TaIrAl [P-62m] by TPSS -> electronic density of states near the Fermi level (within about 0.4 eV) 0.428 states/eV per atom
SiC [No. 8], P substituting for Si (site 7 of 7), x_P = 14.3% by TM -> electronic density of states near the Fermi level (within about 0.4 eV) 0.086 states/eV per atom
TiNiCu4Al2 [Pmmm], neutral Ni-on-Ti antisite, 32-atom cell by DFT (LDA) -> electronic density of states near the Fermi level (within about 0.4 eV) 0.548 states/eV per atom
La$_2$PtPd$_3$Al$_4$ [No. 115], Ni substituting for Al (site 2 of 3), 1 out of 16 by r2SCAN+rVV10 -> electronic density of states near the Fermi level (within about 0.4 eV) 0.676 states/eV per atom
La$_5$Co$_2$Te [No. 69] by M11-L -> electronic density of states near the Fermi level (within about 0.4 eV) 1.011 states/eV per atom
ordered Sr$_{0.75}$Ca$_{0.25}$Al$_2$ [No. 8], Eu substituting for Sr (next to 12 Al, 1 Ca and 3 Sr), 1 out of 9 by MVS -> electronic density of states near the Fermi level (within about 0.4 eV) 0.556 states/eV per atom, degree of spin polarisation around E$_F$ 23.96 %, total magnetic moment per cell 7.095 Bohr magnetons, highest spin magnetic moment among all atomic sites 6.555 Bohr magnetons
Ti3Ni4 [R-3] by r2SCAN+rVV10 -> electronic density of states near the Fermi level (within about 0.4 eV) 0.772 states/eV per atom
Mg$_4$BC [No. 156] by MVS -> electronic density of states near the Fermi level (within about 0.4 eV) 0.243 states/eV per atom
TiNi$_5$Si [No. 123] by DFT-r2SCAN -> electronic density of states near the Fermi level (within about 0.4 eV) 0.346 states/eV per atom
Mg$_2$PtGaO$_6$ [No. 146], Si substituting for Ga, 1 out of 4 by DFT-HSE06 -> electronic density of states near the Fermi level (within about 0.4 eV) 0.279 states/eV per atom
Sc$_3$GeN [No. 63] by DFT-r2SCAN -> electronic density of states near the Fermi level (within about 0.4 eV) 0.622 states/eV per atom
Co$_2$Ga$_2$Sn [No. 164], neutral Ga on the Co site, supercell of 30 atoms by HISS -> electronic density of states near the Fermi level (within about 0.4 eV) 0.291 states/eV per atom